First-principles data

| Formula | Space group | Case | Theory | Valence-band conductivity effective mass based on HSE06 bands [m_0] |
|---|---|---|---|---|
| NaBeN | P-6m2, hexagonal | carriers: holes | a thermal average over PBEsol's bands (fitted to HSE06's, with spin-orbit coupling) | 1.152 |